DFT results

HSE gives Fe4 Ga3 [#139] a magnetization M of 1.60 μB/atom.